DFT results

Crystal & Symmetry & Case & Functional & Remark & Result \\
\hline
Mo4S5Se3 & Pm & -1.6% biaxial strain in the (001) plane & PBE+D3(BJ) & - & hole mass (harmonic mean over directions) 0.922 m_e; energy relative to the unstrained cell 8.022 meV/atom; mean in-plane stress, positive in tension -4.330 GPa \\
Si$_3$P$_4$ & #173 & - & DFT (PBE) & doubtful: the gap is so narrow that the bands may be inverted & hole mass (harmonic mean over directions) 0.524 m_e \\
Ti$_3$N$_2$O$_3$ & #8 & +1% biaxial strain in the (010) plane, other dimensions held & DFT (PBE) & - & hole mass (harmonic mean over directions) 1.048 m_e; energy relative to the unstrained cell 2.474 meV/atom; mean in-plane stress, positive in tension 3.695 GPa \\
Mg$_2$GeSiO$_6$ & #146 & - & DFT (PBE) & - & hole mass (harmonic mean over directions) 2.210 m_e \\
GeS & - & isolated sheet, +1.6% uniaxial strain in its plane, at right angles to a shortest lattice vector & DFT (PBEsol) & - & hole mass (harmonic mean over directions) 0.203 m_e; energy relative to the unstrained cell 0.214 meV/atom; uniaxial stress, positive in tension 0.170 N/m \\
Hf2ZrGe3N8 & P1 & on the lattice of Hf2ZrSi3N8 & r2SCAN+D3(BJ)-ATM & doubtful & hole mass (harmonic mean over directions) 2.088 m_e \\
ordered SnS$_{1.5}$Se$_{0.5}$ & #156 & - & PBE+D3(BJ) & - & hole mass (harmonic mean over directions) 0.602 m_e \\
YbZnS2 & R-3m & at 6 GPa & DFT (PBE) & 4f levels left out & hole mass (harmonic mean over directions) 0.637 m_e \\